Formula  System  Method  Remark  Result
tetragonal P42/nmc phase of HfO$_{2}$ with La on 6.25% of the cation sublattice, 1.56% of O sites vacant for charge compensation and a further 3.12% vacant without compensation  σ = 0, single SQS configuration, Hf$_{30}$La$_{2}$O$_{61}$  HSE06 on r2SCAN+rVV10 geometries  not checked against measurements; the tetragonal cell is distorted, and is tetragonal only on average  calculated E$_{g}$ (counting any defect levels) 1.79 eV
bilayer of BiTeCl (Cl-Bi-Te from the bottom) on BiTeCl (Te-Bi-Cl from the bottom) in AbC AcB stacking  anion positions in capital letters, lowest atomic plane first  r2SCAN+rVV10  not checked against measurements  calculated E$_{g}$ 2.03 eV
Hf$_{0.5}$Zr$_{0.5}$O$_{2}$:Lu (Pca2₁, 6.25% cation-site substitution, 1.56% of O sites vacant for charge balance)  Hf$_{15}$Zr$_{15}$Lu$_{2}$O$_{63}$ SQS (one configuration), (111) film strained biaxially by +2%, collective polarization reversal with role reversal of polar and spacer layers  HSE06 on r2SCAN+rVV10 geometries  -  calculated E$_{g}$ (at the transition state) 5.24 eV
antipolar orthorhombic (Pbca) HfO2 with Mg on 6.25% of the cation sites and compensating vacancies on 3.12% of the O sites  clamped to the polar phase's (001) plane at -2% biaxial strain, in its own lowest orientation, one quasi-random Hf30Mg2O62 cell  HSE06 on r2SCAN+rVV10 geometries  not checked against measurements  calculated E$_{g}$ (counting any defect levels) 5.63 eV
scandium and vanadium co-doped HfO$_{2}$, monoclinic P21/c polymorph, 9.38% and 9.38% of cation sites respectively  σ = 0, single SQS configuration, Hf$_{26}$Sc$_{3}$V$_{3}$O$_{64}$  HSE06 on r2SCAN+rVV10 geometries  not checked against measurements  calculated E$_{g}$ (counting any defect levels) 3.19 eV
tetragonal HfO$_{2}$:Mg,W (P42/nmc, 6.25% Mg and 6.25% W relative to all cations)  σ = 0, single SQS configuration, Hf$_{28}$Mg$_{2}$W$_{2}$O$_{64}$  r2SCAN+rVV10  not checked against measurements; the tetragonal cell is distorted, and is tetragonal only on average  calculated E$_{g}$ (counting any defect levels) 3.28 eV
ZrO$_{2}$:Ho (Pca2₁, 6.25% cation-site substitution, 1.56% of O sites vacant for charge balance)  cell relaxed to zero stress, single Zr$_{30}$Ho$_{2}$O$_{63}$ SQS, lowest-energy polarization inversion path found with no imposed uniformity, 32 f.u.  HSE06 on r2SCAN+rVV10 geometries  4f levels left out  calculated E$_{g}$ (at the transition state) 5.23 eV
polar orthorhombic (Pca21) ZrO2 with uncompensated vacancies on 1.56% of the O sites  clamped to the polar phase's (001) plane at 0% biaxial strain, in its own lowest orientation, Zr32O63 cell  HSE06 on r2SCAN+rVV10 geometries  not checked against measurements  calculated E$_{g}$ (counting any defect levels) 2.32 eV
rock salt Zn0.67Mg0.33O with S on 4.17% of the anion sites  σ = 0, single SQS configuration, Zn$_{32}$Mg$_{16}$O$_{46}$S$_{2}$  HSE06 on r2SCAN+rVV10 geometries  this method missed its lab check  calculated E$_{g}$ (counting any defect levels) 3.27 eV
In$_{2}$O$_{3}$ monolayer in the α-In$_{2}$Se$_{3}$ structural family  polar starting point (bottom metal in tetrahedra, top metal in octahedra), relaxed  HSE06 on r2SCAN+rVV10 geometries  not checked against measurements; the polar form has no barrier to reversal; another form is lower than the polar one  calculated E$_{g}$ 1.37 eV
antipolar orthorhombic (Pbca) ZrO2 with Tb on 12.5% of the cation sites and compensating vacancies on 3.12% of the O sites  stress-free, one quasi-random Zr28Tb4O62 cell  DFT-LDA  not checked against measurements; 4f levels left out  calculated E$_{g}$ (counting any defect levels) 3.68 eV
Ca and Si co-doped wurtzite AlN (16.7% and 16.7% of cation sites, respectively)  (0001)-oriented film at +2% epitaxial strain, biaxial, one Al$_{32}$Ca$_{8}$Si$_{8}$N$_{48}$ special quasirandom structure, uniform switching through the hexagonal layered (h-BN-type) phase  HSE06 on r2SCAN+rVV10 geometries  -  calculated E$_{g}$ (at the transition state) 3.65 eV